Simulation summary

DFT-PBEsol gives the (010) facet of Sc3InN4 (C2/m, No. 12) (4.8 Å film) a work function of 3.84 eV.
DFT-PBEsol gives the (001) facet of cobalt aluminide (CoAl) (C2/m, No. 12) (11.6 Å film) a surface energy of 2.18 J/m².
PBE+D3(BJ) predicts that a neutral gallium vacancy (site 1 of 3) in InGa3S4 (P3m1, No. 156) (32-atom cell) has a mean outward shift of the defect site's first shell of neighbours of -0.579 Å and a largest shift of a host atom of 1.204 Å.
DFT-PBE gives TiTaRu2 (Pmma, No. 51) a lattice constant a of 4.438 Å, a lattice constant b of 3.087 Å, a lattice constant c of 8.931 Å, a density of 11.70 g/cm³, a mean distance to the nearest neighbour of 2.661 Å and a shortest distance between two atoms of 2.643 Å.